formula & case & method & remark & leaving-group distance d(Al–O_lg) at the attacked Al [angstrom] & Al–N_mol distance at the attacked Al [angstrom] & N(molecule)–H(transferred) distance [angstrom] & distance between the leaving O and the transferred H [angstrom] \\
\hline
a-HfAl$_2$O$_5$ & reaction Al-O + NH3 → Al-NH2 + H-O of one molecule with one Al-O bond, at one 1.83 Å bond picked for a low transition state and for a low product, with the attacked Al bonded to 4 O, and the leaving O to 2 Al and 1 Hf at angles of 109° and 132° to the bond, with the molecule beside it, before it reacts & r2SCAN+rVV10 & a learned potential made the glass; other bonds change too & 1.85 & 3.01 & 1.02 & 2.74 \\